Computed values

UNpFeIr (F-43m, no. 216) by r2SCAN -> number of electrons in occupied 6d states per U atom 3.1, centre of gravity of the occupied U 6d states with respect to the Fermi energy -3.10 eV, number of electrons in occupied 5f states per U atom 3.0, centre of gravity of the occupied U 5f states with respect to the Fermi energy -1.44 eV, number of electrons in occupied 6d states per Np atom 2.9, centre of gravity of the occupied Np 6d states with respect to the Fermi energy -2.82 eV
WHBr6 (P-1, no. 2) by r2SCAN+U+rVV10 -> number of electrons in occupied 5d states per W atom 4.3, number of electrons in occupied 1s states per H atom 0.6, occupied H 1s band centre relative to the VBM -6.05 eV, number of electrons in occupied 4p states per Br atom 5.2, occupied Br 4p band centre relative to the VBM -2.25 eV
BaEuFe2O5 (P4/mmm, no. 123) by r2SCAN+U -> number of electrons in occupied 3d states per Fe atom 5.8, centre of gravity of the occupied Fe 3d states with respect to the Fermi energy -6.73 eV, number of electrons in occupied 2p states per O atom 5.1, centre of gravity of the occupied O 2p states with respect to the Fermi energy -4.23 eV
Sc8FeAl2 (C2/m) by r2SCAN -> number of electrons in occupied 3d states per Sc atom 1.9, centre of gravity of the occupied Sc 3d states with respect to the Fermi energy -1.13 eV, number of electrons in occupied 3d states per Fe atom 7.0, centre of gravity of the occupied Fe 3d states with respect to the Fermi energy -1.51 eV, number of electrons in occupied 3p states per Al atom 2.8, centre of gravity of the occupied Al 3p states with respect to the Fermi energy -1.97 eV
Y2Zn2GeSi (Pmmn) by r2SCAN -> number of electrons in occupied 4p states per Ge atom 3.7, centre of gravity of the occupied Ge 4p states with respect to the Fermi energy -2.83 eV, number of electrons in occupied 3p states per Si atom 3.6, centre of gravity of the occupied Si 3p states with respect to the Fermi energy -2.90 eV
La5Cu4AuAl15 (I4mm) by r2SCAN -> number of electrons in occupied 5d states per Au atom 9.5, centre of gravity of the occupied Au 5d states with respect to the Fermi energy -5.73 eV, number of electrons in occupied 3p states per Al atom 2.2, centre of gravity of the occupied Al 3p states with respect to the Fermi energy -2.96 eV
Cu5AuGe2 (I4/mmm, no. 139) by r2SCAN -> number of electrons in occupied 4p states per Ge atom 3.3, centre of gravity of the occupied Ge 4p states with respect to the Fermi energy -4.21 eV
Zr3CrAl3Ge2 (P-62m, no. 189) by r2SCAN -> number of electrons in occupied 4d states per Zr atom 3.1, centre of gravity of the occupied Zr 4d states with respect to the Fermi energy -2.49 eV, number of electrons in occupied 3d states per Cr atom 5.2, centre of gravity of the occupied Cr 3d states with respect to the Fermi energy -2.01 eV, number of electrons in occupied 3p states per Al atom 2.2, centre of gravity of the occupied Al 3p states with respect to the Fermi energy -3.86 eV
K2TlTeS (P21/m) by r2SCAN+rVV10 -> number of electrons in occupied 3p states per K atom 6.0, centre of gravity of the occupied K 3p states with respect to the Fermi energy -14.54 eV, number of electrons in occupied 6s states per Tl atom 1.5, centre of gravity of the occupied Tl 6s states with respect to the Fermi energy -6.01 eV, number of electrons in occupied 6p states per Tl atom 1.6, number of electrons in occupied 5s states per Te atom 1.8
La4Ti3O12 (P-1, no. 2) by r2SCAN -> number of electrons in occupied 2p states per O atom 4.8, occupied O 2p band centre relative to the VBM -1.80 eV
Cs2MnGaS4 (Fddd, no. 70) by r2SCAN+rVV10 -> number of electrons in occupied 5p states per Cs atom 6.0, occupied Cs 5p band centre relative to the VBM -8.18 eV, number of electrons in occupied 3d states per Mn atom 5.3, occupied Mn 3d band centre relative to the VBM -2.79 eV, number of electrons in occupied 4s states per Ga atom 0.9, occupied Ga 4s band centre relative to the VBM -8.10 eV
Ti4Ni5Cu (P4/mmm, no. 123) by r2SCAN -> number of electrons in occupied 3d states per Ti atom 2.9, centre of gravity of the occupied Ti 3d states with respect to the Fermi energy -2.43 eV, number of electrons in occupied 3d states per Ni atom 8.8, centre of gravity of the occupied Ni 3d states with respect to the Fermi energy -2.45 eV, number of electrons in occupied 3d states per Cu atom 9.7, centre of gravity of the occupied Cu 3d states with respect to the Fermi energy -3.21 eV
YPtZnAl2 (I4mm, no. 107) by r2SCAN -> number of electrons in occupied 4d states per Y atom 2.1, centre of gravity of the occupied Y 4d states with respect to the Fermi energy -2.30 eV, number of electrons in occupied 5d states per Pt atom 9.1, centre of gravity of the occupied Pt 5d states with respect to the Fermi energy -3.97 eV, number of electrons in occupied 3d states per Zn atom 9.9, centre of gravity of the occupied Zn 3d states with respect to the Fermi energy -7.52 eV
GdScSb (P4/nmm) by r2SCAN+rVV10 -> number of electrons in occupied 5d states per Gd atom 2.3, centre of gravity of the occupied Gd 5d states with respect to the Fermi energy -2.15 eV, number of electrons in occupied 4f states per Gd atom 7.0, centre of gravity of the occupied Gd 4f states with respect to the Fermi energy -5.82 eV, number of electrons in occupied 3d states per Sc atom 2.0, centre of gravity of the occupied Sc 3d states with respect to the Fermi energy -1.29 eV
Rb2LaPaS4 (P2/m) by r2SCAN+rVV10 -> number of electrons in occupied 5f states per Pa atom 1.9, centre of gravity of the occupied Pa 5f states with respect to the Fermi energy -1.03 eV, number of electrons in occupied 3p states per S atom 4.7, centre of gravity of the occupied S 3p states with respect to the Fermi energy -4.03 eV
WPt4Cu (C2/m, no. 12) by r2SCAN -> number of electrons in occupied 5d states per W atom 4.8, centre of gravity of the occupied W 5d states with respect to the Fermi energy -3.84 eV, number of electrons in occupied 5d states per Pt atom 8.9, centre of gravity of the occupied Pt 5d states with respect to the Fermi energy -3.77 eV, number of electrons in occupied 3d states per Cu atom 9.7, centre of gravity of the occupied Cu 3d states with respect to the Fermi energy -2.81 eV